Computed values

| compound | system | functional | remark | result |
|---|---|---|---|---|
| 2H-MoS2:Te (P63/mmc, 6.25% S-site substitution, [Te] = 2.3×10²¹ cm⁻³) | bulk layered crystal, periodic array of neutral dopants, at the undoped r2SCAN+rVV10 lattice, no spin-orbit coupling | r2SCAN on r2SCAN+rVV10 geometries | not checked against measurements | energy of the conduction valley at K relative to the band edge in the undoped host 0.064 eV; doped-minus-undoped energy of the conduction valley at K relative to the conduction band edge 0.142 eV |
| 2H-MoTe2 (space group P63/mmc) with As replacing 1% of the Te atoms (2.6×10²⁰ cm⁻³) | bulk layered crystal, periodic array of neutral dopants, at the undoped r2SCAN+rVV10 lattice, no spin-orbit coupling | TASK on r2SCAN+rVV10 geometries | not checked against measurements | energy of the conduction valley at K relative to the band edge in the undoped host 0.026 eV; doped-minus-undoped energy of the conduction valley at K relative to the conduction band edge -0.012 eV; undoped-host depth of the valence-band extremum at K below the valence-band edge 0.038 eV; doping-induced change in the K valence valley depth beneath the valence band top 0.046 eV |
| 2H-MoTe2:Se (P63/mmc, 6.25% Te-site substitution, [Se] = 1.6×10²¹ cm⁻³) | bulk layered crystal, periodic array of neutral dopants, at the undoped r2SCAN+rVV10 lattice, no spin-orbit coupling | HSE06 on r2SCAN+rVV10 geometries | not checked against measurements | energy of the conduction valley at K relative to the band edge in the undoped host 0.175 eV; doped-minus-undoped energy of the conduction valley at K relative to the conduction band edge -0.055 eV; undoped-host depth of the valence-band extremum at K below the valence-band edge 0.054 eV; doping-induced change in the K valence valley depth beneath the valence band top 0.039 eV |